DFT results

According to rev-vdW-DF2//r2SCAN+rVV10, butanal adsorbed on β-Si3N4(0001) with 6.0 OH and 6.0 NH per nm² (1.50 nm² cell) (remark: not checked against measurements; the slab has a lower form) has an adsorption energy for molecular (undissociated) adsorption, negative if favourable of -0.69 eV.